Computed values

hexagonal Mg2NiTe3 (P6322, no. 182) was studied in PBEsol (remark: not the ground state; doubtful), where its near-Fermi-level density of states (DOS, window half-width ≈ 0.4 eV) equals 0.493 states/eV per atom and its highest phonon frequency at q = 0 for the cell used in the calculation equals 281.2 cm^-1. An Al substitutional on Fe in tetragonal CaFeMnSi2 (I-4m2, no. 119) (1 out of 5) was studied in HSE06 (remark: doubtful: it includes the strain energy of another functional's geometry), where its energy of substitution equals -1.74 eV.